Formula	Space group	Case	experimental value	Method	Remark	Computed band gap [eV]
BaAu3Si	R3m	(11-20)-oriented surface, 10.1 Å film	-	HSE06	-	0.00
TiMnIrZn	F-43m	-	-	PBEsol+DMFT	-	0.00
Nb5Ni	Cmmm	-	-	vdW-DF3-opt2	-	0.00
MgLa2	Cmcm	(001) surface, 11.4 Å film	-	r2SCAN+SOC	-	0.00
CrIr	P4/mmm	-	-	HSE06	-	0.00
HfZrTiSe6	Cm	-	-	HSE06+D3	-	0.64
CuP4	P21/c	(010)-oriented surface, 9.7 Å film	-	HISS	-	0.00
MoCrAs4	Cm	-	-	r2SCAN+rVV10	-	0.00
ScZrIn	P63/mmc	(10-10)-oriented surface, 13.0 Å film	-	HSEsol+SOC	-	0.00
HfZr4N	P-1	(110)-oriented surface, 7.4 Å film	-	HSE06	-	0.00
TiMoCu	P4/nmm	(100)-oriented surface, 6.2 Å film	-	PBEsol	-	0.00
RbScO2	-	(110) film, about 10 Å thick (on the ordered crystal's own axes)	-	SCAN+rVV10	-	3.17
CaIn2Ir4Sn4	-	(001) film, about 14 Å thick (on the ordered crystal's own axes), with Ga for the outermost Sn	-	r²SCAN	-	0.00
LiNi2Cu9	P-3m1	-	-	HSE06	-	0.00
SrHN	Cmcm	(001)-oriented surface, 13.6 Å film	-	HSE06	-	2.16
Sc2Ta3C4	C2/m	-	-	PBEsol	-	0.00
Y3Zn2Ga	-	(110) film, about 8 Å thick, with Sn for the outermost Ga	-	HSEsol	-	0.00
Cs5H4Br	C2/m	(010)-oriented surface, 9.1 Å film	-	HSEsol	-	3.08
YCoSn	Pnma	(100) surface, 14.4 Å film	-	HISS+SOC	-	0.00
β-Sn3N4	-	-	Sn3N4 (γ, spinel, Fd-3m): band gap = 1.55 eV	CAM-B3LYP	-	4.45
Co4NiAl3	R3m	(11-20) surface, 3.9 Å film	-	r²SCAN	-	0.00
VO2	I41/amd	-	VO2 (monoclinic M): band gap = 0.7 eV (approximate, insulating low-temperature phase)	HSE06	doubtful	1.75
FrLiAg2S2	C2/m	-	-	HSE06	-	3.22
BaCuZn2	R-3m	-	-	SOGGA	-	0.00